DFT results

1. wurtzite AlN (space group P63mc), Ca on Al's site next to S on N's site, charge +1, spin 1/2, about Cs symmetry, nucleus: Ca with 4 N at 2.16 to 2.47 Å and 1 S at 2.47 Å, part of the defect, 2.18 Å from the atom with the most spin: hybrid DFT (HSE06) ⁴³Ca quadrupolar coupling constant CQ 3.53 MHz, electric field gradient asymmetry parameter 0.65, site spin magnetisation (Voronoi-cell integration) 0.046 electrons, s contribution to the site's PAW-sphere spin magnetisation 0.002 electrons, site-projected net spin of p character (PAW sphere) 0.016 electrons, d-projected spin magnetization within the atom's PAW sphere 0.029 electrons
2. α-Al2O3, Zn-for-Al substitution adjacent to a Ca-for-Al substitution, charge -1, spin 1/2, about C1 symmetry, nucleus: Ca with 6 O at 2.08 to 2.34 Å, part of the defect, 4.11 Å from the atom with the most spin: PBEsol on HSE06 geometries ⁴³Ca quadrupolar coupling constant CQ -4.61 MHz, site spin magnetisation (Voronoi-cell integration) 0.015 electrons
3. monoclinic HfO2 (space group P2_1/c), Ta-for-Hf substitution adjacent to a Ca-for-Hf substitution, charge -2, spin 1/2, about C1 symmetry, nucleus: Ca with 7 O at 2.21 to 2.42 Å, part of the defect, 3.28 Å from the atom with the most spin: hybrid DFT (HSE06) ⁴³Ca quadrupolar coupling constant CQ -1.54 MHz, electric field gradient asymmetry parameter 0.81, site spin magnetisation (Voronoi-cell integration) 0.000 electrons